compound  symmetry  system  functional  result  experiment
RuPt  P4/mmm  +1.6% (001) biaxial strain  WC  calculated energy band gap 0.00 eV  -
TaCoMo  P3m1  -  PBE  net magnetization 0.68 μB per atom  -
Sn₂SiGeO₈  Pmmm  +0.5% (001) biaxial strain  AM05  calculated minimum direct energy gap 0.390 eV  -
ScTe  P6₃/mmc  starting from the P63/mmc structure  PET-OMAD-S (machine-learned potential)  formation energy per atom -1.23 eV per atom  -
LiScCoH5  P4/nmm  -3% biaxial strain in the (001) plane  PET-OMat-S (machine-learned potential)  E_strain 7.686 meV per atom; mean in-plane stress σ_∥ (positive = tensile) -5.181 GPa  -
AlPb₂TaO₆  Fm3̄m  at the lattice parameters of ScPb₂TaO₆  PBEsol  electron band mass 0.28 m_e  -
HgB₂CSn  Pmn2₁  -  PBEsol  volume per atom 15.6 Å^3/atom  -
W₂MoO₉  Cmmm  +1.5% (100) biaxial strain  PBE  calculated energy band gap 0.27 eV  -
NaNbO3  Pm-3m  -  GW (G₀W₀@LDA)  calculated energy band gap 2.79 eV  band gap = 3.29 eV (cubic perovskite)
Ti2WMoC4  C2/m  -  PET-MAD-S 1.6 (machine-learned potential)  formation energy per atom -0.54 eV per atom  -
Nb2CN  Pmmn  -  r2SCAN  DOS within ~0.2 eV of E_F 0.397 states/eV per atom  -
ZnSiN₂  R3m  -  PBE  softest optical mode frequency at q = 0 (negative if unstable) 164.7 cm-1  -